DFT results

| compound | system | functional | remark | ionisation energy (mean of both faces) [eV] | electron affinity χ (two-surface average) [eV] | computed band gap Eg (counting any surface states) [eV] |
|---|---|---|---|---|---|---|
| vacuum-separated HfO2 (100) slab containing 12 cation layers and constructed from the monoclinic structure (space group P21/c) | no adsorbates | r2SCAN+rVV10 | not checked against measurements; the k-mesh can miss a band edge | 7.56 | 3.36 | 4.20 |